First-principles data

Compound & Space group & Case & Functional & Adsorption energy of intact H2S (r²SCAN) [eV] \\
\hline
(110)-oriented intermetallic HfPd8 surface & I4/mmm & - & r2SCAN meta-GGA & -0.81 \\
(114)-oriented intermetallic Pd3Ag surface & I4/mmm & - & r2SCAN meta-GGA & -0.85 \\
(001)-oriented intermetallic LaZrPt surface & P4/nmm & - & r2SCAN meta-GGA & -0.60 \\
(100)-oriented intermetallic PdGa surface & P2_13 & - & r2SCAN meta-GGA & -0.52 \\
(211)-oriented intermetallic Zr4PtGa surface & I422 & - & r2SCAN meta-GGA & -1.02 \\
(112)-oriented intermetallic PrPdHg5 surface & P4/mmm & - & r2SCAN meta-GGA & -0.61 \\
erbium palladium telluride Er5Pd2Te & I4/mcm & (001) slab & r2SCAN meta-GGA & -0.77 \\
nickel hafnium silicide Ni2HfSi & Pnma & (101) slab & r2SCAN meta-GGA & -1.00 \\